{"compound": "GaAl2P3O12", "space_group": "C2", "method": "HSE06 hybrid DFT", "electronic permittivity": 2.36, "refractive index": 1.54, "birefringence": 0.015, "reflectance below the gap": 0.045, "electronic polarisability [Å³ per formula unit]": 17.3}
{"compound": "MnGeF4", "space_group": "Pmn2_1", "method": "r2SCAN+U", "remark": "has imaginary modes; without LO-TO splitting", "top optical phonon [cm⁻¹]": 534}
{"compound": "Ag2SiS3", "space_group": "P2_1/c", "method": "r2SCAN meta-GGA", "Frohlich binding (hole) [meV]": 56, "Frohlich binding (electron) [meV]": 22}
{"compound": "α-WO3", "space_group": "P4/nmm", "system": "conduction electrons", "method": "r2SCAN + SOC", "remark": "The undoped crystal's own electrons and holes change the coefficient by 10 μV/K or more up to 10¹⁸ per cm³ at 900 K, and the second set's often at heavier doping and lower temperature too. Those values hang on the gap, and on giving electrons and holes the same relaxation time. r2SCAN usually makes a gap too narrow. HSE06 gives these bands a gap of 1.70 eV", "Seebeck coefficient at 600 K (doping 1e+18 per cm³) [μV/K]": -567, "Seebeck coefficient at 600 K (doping 1e+19 per cm³) [μV/K]": -369, "Seebeck coefficient at 600 K (doping 1e+20 per cm³) [μV/K]": -174, "Seebeck coefficient at 600 K (doping 1e+21 per cm³) [μV/K]": -30}
{"compound": "WSc6O12", "space_group": "R-3", "system": "p-type conduction", "method": "HSE06 + SOC", "Seebeck coefficient at 300 K (doping 1e+18 per cm³) [μV/K]": 617, "Seebeck coefficient at 300 K (doping 1e+19 per cm³) [μV/K]": 421, "Seebeck coefficient at 300 K (doping 1e+20 per cm³) [μV/K]": 246, "Seebeck coefficient at 300 K (doping 1e+21 per cm³) [μV/K]": 125}
{"compound": "AlPd2Zr2Sb", "space_group": "I-42d", "method": "r2SCAN meta-GGA", "remark": "signs depend on the cell's orientation", "piezoelectric strain coefficient (d14) [pC/N]": -4.4, "piezoelectric strain coefficient (d36) [pC/N]": -3.8}
{"compound": "BaGeS2", "space_group": "P2_1/c", "system": "p-type conduction", "method": "HSE06 + SOC", "Seebeck coefficient at 900 K (doping 1e+18 per cm³) [μV/K]": 686, "Seebeck coefficient at 900 K (doping 1e+19 per cm³) [μV/K]": 488, "Seebeck coefficient at 900 K (doping 1e+20 per cm³) [μV/K]": 292, "Seebeck coefficient at 900 K (doping 1e+21 per cm³) [μV/K]": 120}
{"compound": "FeLa6Ge2S14", "space_group": "P3", "system": "at 300 K", "method": "r2SCAN meta-GGA", "lattice thermal conductivity (a) [W/(m K)]": 0.63, "lattice thermal conductivity (b) [W/(m K)]": 0.63, "lattice thermal conductivity (c) [W/(m K)]": 0.91}
{"compound": "PdSrO3", "space_group": "Cmcm", "method": "r2SCAN meta-GGA", "isochoric specific heat at 298 K [J/(g K)]": 0.403}
{"compound": "C4H8N2O6U", "space_group": "C2/c", "method": "r2SCAN and r2SCAN+rVV10", "highest polar longitudinal frequency [cm-1]": 3422}
{"compound": "Ba3SrBiO6", "space_group": "R-3", "method": "r2SCAN meta-GGA", "rms displacement along one axis at 298 K (Ba) [Å]": 0.095, "rms displacement along one axis at 298 K (Sr) [Å]": 0.091, "rms displacement along one axis at 298 K (Bi) [Å]": 0.077, "rms displacement along one axis at 298 K (O) [Å]": 0.117}
{"compound": "Ga2BaO3S", "space_group": "Imm2", "method": "r2SCAN meta-GGA", "largest shear thickness coupling k2 [%]": 1.3, "largest clamped film e31f [C/m²]": 0.41, "largest harvesting figure [GPa]": 2.3}
{"compound": "LiK3P2O7", "space_group": "C222_1", "system": "p-type conduction", "method": "r2SCAN + SOC", "remark": "The holes are so heavy that they may hop rather than move in bands, which the calculation assumes", "Seebeck coefficient at 900 K (doping 1e+18 per cm³) [μV/K]": 849, "Seebeck coefficient at 900 K (doping 1e+19 per cm³) [μV/K]": 650, "Seebeck coefficient at 900 K (doping 1e+20 per cm³) [μV/K]": 452, "Seebeck coefficient at 900 K (doping 1e+21 per cm³) [μV/K]": 252}
{"compound": "InPO4·2H2O", "space_group": "P21/c", "method": "r2SCAN meta-GGA", "mean on site force constant (In) [N/m]": 289, "mean on site force constant (H) [N/m]": 247, "mean on site force constant (P) [N/m]": 996, "mean on site force constant (O) [N/m]": 411}
{"compound": "Mo4SrBa3O16", "space_group": "P1", "method": "r2SCAN meta-GGA", "remark": "signs depend on the cell's orientation", "Pockels coefficient (r21) [pm/V]": 0.05, "Pockels coefficient (r41) [pm/V]": -0.05, "Pockels coefficient (r53) [pm/V]": -0.04, "Pockels coefficient (r62) [pm/V]": 0.04, "Pockels coefficient (r11) [pm/V]": 0.01, "Pockels coefficient (r52) [pm/V]": 0.01}
{"compound": "In3GaN4", "space_group": "Cm", "system": "holes", "method": "HSE06 + SOC", "Seebeck coefficient at 600 K (doping 1e+18 per cm³) [μV/K]": 680, "Seebeck coefficient at 600 K (doping 1e+19 per cm³) [μV/K]": 482, "Seebeck coefficient at 600 K (doping 1e+20 per cm³) [μV/K]": 295, "Seebeck coefficient at 600 K (doping 1e+21 per cm³) [μV/K]": 143}